PBEsol+DMFT predicts that Ti2VSnSe8 (P3m1) (on the lattice of W2VSnSe8) has a maximum long-time d-shell magnetic moment in the paramagnetic phase of 0.928 μ_B, a largest equal-time local magnetic moment of any d shell of 2.034 μ_B and a mass enhancement factor of 1.738.